Task: estimate the r2SCAN result for an O atom (bonded to 1 In, 1 Ga and 1 Zn; to 1 In, 1 Ga and 2 Zn without the defect; 2.81 Å from the defect) at interstitial H (charge -1; as H on metal; nearest metals Ga at 1.6 Å, In at 2.5 Å, In at 2.5 Å, Zn at 2.6 Å and Ga at 2.6 Å) in low-density non-crystalline InGaZnO₄ (mass density 5.53 g/cm³) (remark: not checked against measurements; a learned potential made the glass; usually not the lowest form at this charge; without the cell's charged background, about 0.2 eV higher per unit of positive charge; with the core hole its sign may differ).
Answer: O 1s binding energy shift without final-state effects, relative to the O average in the defect-free film -0.28 eV and initial-state contribution to the O 1s binding energy shift, referenced to the same atom with no defect present -0.46 eV

Task: estimate the r²SCAN+rVV10 result for P21/c Hf₀.₅Zr₀.₅O₂ co-doped with 3.12% Ta on the cation sublattice and 1.56% N on the anion sublattice (stress-free, one quasi-random Zr16Hf15TaO63N cell) (remark: not checked against measurements).
Answer: mean high-frequency relative permittivity 4.82

Q: What does r²SCAN+rVV10 on rescaled rev-vdW-DF2 geometries give for substitutional Pt at the Ta site 1.2 Å below the Si-terminated TaSi₂(101̄2) surface (remark: the same calculation in rev-vdW-DF2 missed its lab check on pure metals)?
A: The ΔE_sub (Pt from Pt(s), Ta to Ta(s)) is 0.30 eV and the E_segr from a like site at 4.2 Å depth to this site (negative if exothermic) is -1.53 eV.

Task: estimate the LAK result for TaSe3 in P21/m (r2SCAN structure, axes b < a < c) (remark: without dispersion, so weakly bound layers or chains may lie too far apart; its Fermi surface is small, so slight doping could change this greatly).
Answer: ρλ (constant λ, from direction-averaged σ) 253 ×10⁻¹⁶ Ω m²

Task: estimate the ωB97M-V//r²SCAN+rVV10 result for the reaction SiH4(g) + Cl* → H* + SiH3Cl(g) (exchange with a surface group; the two bonds swap partners) at a surface Si atom on Cl-covered Si(001)-2×1, with one C atom just under the site (2.36 nm² cell) (remark: not checked against measurements).
Answer: forward reaction barrier from the adsorbed state 1.55 eV, E_TS − E(separated reactants) 1.39 eV, reverse barrier height with respect to the products in their adsorbed state 1.68 eV and max(E_j − E_i) over all states i and later states j of the reaction path, including the desorbed state 1.55 eV

Task: estimate the RPBE//rev-vdW-DF2 result for the (10-12) surface of NbSi2 in P6422 (outer planes as cut: Si2/Si/NbSi/Nb at depths of 0.0/0.5/0.9/1.3 Å) (remark: not checked against measurements).
Answer: work function 4.7 eV
In experiments on NbSi2 (P6222), the work function is 4.18 eV (298 K).

Task: estimate the r²SCAN ΔSCF on r²SCAN+rVV10 geometries result for a C atom (in C8H10O2Ru; bonded to O and Ru, and to 3 Mo of the surface; one of 2 alike) of the adsorbed product of the step Ru(dmbd)(CO)3 → Ru(dmbd)(CO)2* + CO* (dmbd = 2,3-dimethylbutadiene) on pristine Mo(110) (coverage 0.89 per nm²) (remark: not checked against measurements; the product may have lower forms).
Answer: C 1s core-level shift (CLS), vacuum-referenced by adding the adsorbate-free surface's work function, from the C with bonded neighbors O and Ru in gaseous Ru(dmbd)(CO)₃ -3.84 eV, initial-state part of the C 1s shift (relative to C bonded to O and Ru in gaseous Ru(dmbd)(CO)3, after adding the adsorbate-free surface's work function) -0.33 eV and final-state (screening) part of the C 1s shift (relative to C bonded to O and Ru in gaseous Ru(dmbd)(CO)3, after adding the adsorbate-free surface's work function) -3.51 eV

Task: estimate the transition-state theory on HSE06-D3(BJ)//r²SCAN+rVV10 result for the reaction OH* + aniline → NHPh* + H2O on GaN(0001) with a mixed 3:1 OH:H₂O termination, one group on every top Ga atom (1.05 nm² cell, gas at 10 Pa) (remark: r2SCAN+rVV10 missed its lab check on sticking probabilities; other bonds change too; the polar slab has an unscreened field; the slab has a lower form).
Answer: E_a(from adsorbed state, 250 °C) in the Arrhenius rate law 1.00 eV, common logarithm of the forward reaction rate coefficient (per second, from the adsorbed state) at 250 °C 0.4, lg(k_rev/s⁻¹), T = 250 °C 5.4 and log10 of the probability of reaction per gas-surface collision at 250 °C -10.7

Q: What does HSE06 on r²SCAN+rVV10 geometries give for r-TiO₂ (rutile phase) ((111) film strained 50% of the way to the lattice of IrO2, space group C2/m) (remark: not checked against measurements; its symmetry isn't settled)?
A: The computed electronic band gap is 3.4 eV.

Q: What does r2SCAN give for Al migration by the interstitial mechanism in C in Fd-3m (path: the lowest for long-range travel, charge +1) (remark: this method missed its lab check)?
A: The lowest eigenvalue of the saddle-point elastic dipole tensor relative to the orientation-averaged ground state (positive for lattice expansion) is -29.2 eV, the intermediate principal value of the saddle-point elastic dipole tensor relative to the orientation-averaged ground state (positive = expansive) is 3.1 eV and the max. principal value of the migration dipole tensor, transition state minus orientational average of the ground state (> 0 for expansion) is 35.9 eV.

Task: estimate the PBEsol result for the band of the Al-O stretch of O bonded to two Al and Hf (mixed with the skeletal bend at Al bonded to six O; one mode per cell) at the reacting site after the step HfCl4 → HfCl3* + Cl* on α-Al₂O₃(0001) surface without adsorbates (1.4 nm² cell) (remark: not checked against measurements; the product may have lower forms; less sure, as it couples to atoms that were held; rough, from few k-points).
Answer: IR intensity per cell summed over both in-plane directions 690 km/mol

Task: estimate the r²SCAN+rVV10 result for the reaction Si-C + NH3 → Si-NH2 + H-C of one molecule with one Si-C bond in amorphous SiBCN (hydrogen content 8 at.%, cell composition Si₂₈B₂₄N₅₄C₈H₁₀) (at one 1.93 Å bond picked for a low transition state, with the attacked Si bonded to 3 N and 1 C, and the leaving C to 2 B and 2 Si at angles of 95°, 112° and 129° to the bond, in the product) (remark: the glass is a bond-switching model).
Answer: separation between the Si under attack and the departing C 3.06 Å, d(Si–N) between the attacked atom and the N from the molecule 1.72 Å, distance between the attacking molecule's nitrogen and the transferring hydrogen 2.15 Å and distance between the leaving C and the transferred H 1.09 Å

Q: What does HSE06 give for (Y, V) co-doped monoclinic ZrO₂ (P21/c) with 3.12% Y and 3.12% V on the cation sites (stress-free, one quasi-random Zr30YVO64 cell) (remark: not checked against measurements)?
A: The computed electronic band gap (counting any defect levels) is 3.5 eV.

Q: What does r²SCAN+rVV10//rev-vdW-DF2 give for the reaction TiCl4(g) + 52/9 [Al(CH3)2Cl]2(g) + 13/2 H2(g) → Al3Ti(s) + 13/9 Al(CH3)3(g) + 52/9 Al(CH3)Cl2(g) + 4/3 AlCl3(g) + 13 CH4(g) (remark: this method missed its lab check, putting depositions too far uphill)?
A: The electronic reaction energy ΔE_r is -0.97 eV, the reaction Gibbs energy at 200 °C with all gaseous species at partial pressures of 1 bar is -5.62 eV, the reaction Gibbs energy at 300 °C with all gaseous species at partial pressures of 1 bar is -6.71 eV and the reaction Gibbs energy at 400 °C with all gaseous species at partial pressures of 1 bar is -7.75 eV.

Q: What does LDA on rescaled PBEsol geometries give for the type A step (close-packed edge, {100}-type riser) between (111) terraces of NiSi₂ (fluorite structure, unreconstructed, terrace ending in a whole Si-Ni-Si layer, one layer high, from the vicinal (113) surface with terraces 5.5 Å wide, lowest-energy edge termination in PBEsol at midway chemical potentials, whose least coordinated atom is Si with 5 neighbours, stoichiometric) (remark: the same calculation in r2SCAN+rVV10 missed its lab check)?
A: The formation energy per step-edge period is 699 meV and the E_step per unit length is 184.2 meV/Å.

Task: estimate the transition-state theory on r²SCAN+rVV10 result for the reaction Ru(CO)3(dmbd·H)* + H2 → RuH(CO)3* + dmbd·H2 on amorphous Ta2O5 with 4.7 OH per nm², carrying the product of O-H* + Ru(dmbd)(CO)3 → O-Ru(CO)3(dmbd·H)* (1.27 nm² cell, gas at 10 Pa) (remark: not checked against measurements; a higher saddle may lie on the way; one patch of a glass that a learned potential made; the precursor's own reaction is doubtful; the slab has a lower form).
Answer: E_a(from adsorbed state, 250 °C) in the Arrhenius rate law 0.73 eV, lg(A/s⁻¹) for the forward reaction of the adsorbed reactant, T = 250 °C 10.7, common logarithm of the forward reaction rate coefficient (per second, from the adsorbed state) at 250 °C 3.7, lg(k_rev/s⁻¹), T = 250 °C 6.0 and log10 of the probability of reaction per gas-surface collision at 250 °C -8.8

Task: estimate the r²SCAN + Boltzmann transport with a constant mean free path result for Y₅S₇ in C2/m (r2SCAN structure, axes b < c < a) (remark: this method missed its lab check; so anisotropic that a polycrystal's value can lie far from the mean).
Answer: apparent carrier concentration from the magnitude of the mean Hall coefficient at 295 K 1.70 ×10²² cm⁻³ and μ_Hall/ℓ (T = 295 K, MFP ℓ in nm) 0.574 cm² V⁻¹ s⁻¹

Task: estimate the HSE06 on r²SCAN+rVV10 geometries result for polar Pca2₁ HfO₂ with cation-site fractions of 6.25% Lu and 6.25% Ta (stress-free, one quasi-random Hf28Lu2Ta2O64 cell, uniform polarization reversal with the polar and spacer layers swapping roles) (remark: another path to the same state is lower).
Answer: computed electronic band gap (at the transition state) 5.8 eV

Task: estimate the r2SCAN result for zinc-blende-type Al₀.₈₃Sc₀.₁₇N alloyed with Ga at a cation fraction of 16.7% (stress-free, one quasi-random Al32Sc8Ga8N48 cell).
Answer: cell parameter a 4.475 Å

Task: estimate the r2SCAN result for Rh in Fm3̄m (remark: not checked against measurements).
Answer: bulk Sharvin conductance per unit area in the [001] direction at 300 K 2.38 ×10¹⁵ S/m²

Q: What does LDA give for wurtzite Al0.83Sc0.17N with Lu on 16.7% of the cation sites (stress-free, one quasi-random Al32Sc8Lu8N48 cell) (remark: not checked against measurements)?
A: The cell parameter a is 3.269 Å and the unit-cell dimension along the c axis is 4.989 Å.

Task: estimate the binary-encounter-Bethe (BEB) theory on Hartree-Fock orbitals with an ωB97M-V threshold result for gaseous RuO3 (name: ruthenium trioxide) (remark: not checked against measurements; Hartree-Fock's electronic state may differ from DFT's).
Answer: total electron-impact ionization cross section at 12 eV 0.0480 Å², total electron-impact ionization cross section at 15 eV 0.326 Å², total electron-impact ionization cross section at 20 eV 1.45 Å², total electron-impact ionization cross section at 30 eV 3.79 Å², total electron-impact ionization cross section at 50 eV 6.14 Å² and total electron-impact ionization cross section at 70 eV 7.02 Å²

Q: What does RPBE give for Sn_3 supported on bare W₂N(001) with the tetragonal β-Mo₂N structure (unreacted with the surface) (remark: the same calculation in r2SCAN+rVV10 missed its lab check; the program warned about an electronic state; the surface is metastable, as it has a lower form)?
A: The energy of the heaped or upright form less the flat-lying form is 4.78 eV.

Q: What does r²SCAN+rVV10//rev-vdW-DF2 give for the reaction Ru(EtCp)2* → Ru(EtCp)* + (EtCp)* on Ru(0001) precovered with 7.5 O per nm² (1.59 nm² cell) (remark: the same calculation in rev-vdW-DF2 missed its lab check on clean surfaces' barriers; DFT didn't follow the whole path)?
A: The E_a from the adsorbed reactant is 1.83 eV and the saddle-point energy with respect to the gaseous reactant is 0.20 eV.

Q: What does HSE06 on r²SCAN geometries give for an O atom (bonded to 4 Zn; 3.27 Å from the defect) (the lower in coupling of 2 such) at an O vacancy (charge +2; the missing O was bonded to 4 Zn; nearest metals Zn at 1.9 Å, Zn at 2.3 Å, Zn at 2.3 Å, Zn at 2.6 Å and Zn at 3.1 Å) in amorphous In-Zn mixed oxide with a molar In-to-Zn ratio of 1:5 (remark: such values missed their lab check; a learned potential made the glass)?
A: The C_Q (e²qQ/h) of ¹⁷O is -1.90 MHz.

Q: What does HSE06 on r²SCAN+rVV10 geometries give for the AbbA BaC structure of the antiparallel (AP) bilayer with SnSe₂ above GaSe (sites lettered from the bottom, anions in capitals, strained to a common lattice) (remark: not checked against measurements)?
A: The valence-band maximum (VBM) energy referenced to the upper vacuum level, at a fraction 0.21 of the path from Γ to K is -6.199 eV, the projected weight of the highest-energy valence band state on layer 1 from the bottom is 86 %, the projected weight of the highest-energy valence band state on layer 2 from the bottom is 14 %, the M-point conduction-band minimum (CBM) measured from the upper-surface vacuum level is -5.047 eV, the projected weight of the lowest-energy conduction band state on layer 1 from the bottom is 2 % and the projected weight of the lowest-energy conduction band state on layer 2 from the bottom is 98 %.

Task: estimate the rev-vdW-DF2 result for the reaction IrH(PF3)2* → IrH(PF3)* + PF3* on Si-terminated IrSi(011) (axes b < a < c).
Answer: Ir–P distance in the transition state, breaking bond 3.12 Å, magnitude of the imaginary frequency at the transition state in the rigid-slab approximation 73 cm-1, net Bader charge of the adsorbate at the transition state -0.64 e and ZPE correction to the forward barrier -0.03 eV

Q: What does r²SCAN-D4//ωB97X-D3(BJ) give for the gas-phase dissociative electron attachment e⁻ + tBuSH → tBu⁻ + SH (parent molecule: tert-butanethiol) (remark: not checked against measurements)?
A: The thermochemical threshold E_th(0 K) is 2.97 eV.

Task: estimate the PBEsol on r²SCAN geometries result for slip on (110) with slip vector [001] in CuZn in Pm3̄m (remark: not checked against measurements).
Answer: unstable SFE with out-of-plane relaxation only 1008 mJ/m²

Q: What does r²SCAN+rVV10 give for an V adatom on suspended graphene containing a divacancy (DV) (where it lands) (remark: this method missed its lab check)?
A: The distance of the atom from the monolayer mid-plane is 0.75 Å.

Q: What does RPBE-D3//r²SCAN+rVV10 give for atomic F adsorbed on amorphous SiO2 with 2.1 OSiMe3 and 2.1 OH per nm² (coverage 0.69 per nm²) (remark: not checked against measurements; one small patch, and a learned potential made the glass; the surface is metastable, as it has a lower form; at best metastable, as a reacted form is lower in r2SCAN+rVV10; a bond of the surface opens)?
A: The binding energy to the surface (negative if bound) is -1.80 eV and the adsorption energy referenced to half a gas-phase F₂ molecule is -0.82 eV.

Q: What does PBEsol give for polar orthorhombic (Pca21) HfO₂ with Ca on 3.12% of the cation sites and compensating vacancies on 1.56% of the O sites (clamped to the polar phase's (001) plane at +3% biaxial strain, in its own lowest orientation, one quasi-random Hf31CaO63 cell) (remark: not checked against measurements)?
A: The shortest lattice parameter of the pseudocubic cell is 4.935 Å, the middle pseudocubic lattice parameter is 5.172 Å and the longest pseudocubic axis is 5.389 Å.